Computed values

| compound | case | functional | length of the shortest nitrogen–carbon bond [Å] | longest N–C bond length [Å] | height above the topmost non-hydrogen atom of the adsorbate-free surface [Å] |
|---|---|---|---|---|---|
| bare Cu(111) | N atom (in a molecule with no bond to the surface; bonded to 3 C) of intact adsorbed NEt3, coverage 1.14 per nm² | r²SCAN+rVV10 | 1.44 | 1.45 | 3.5 |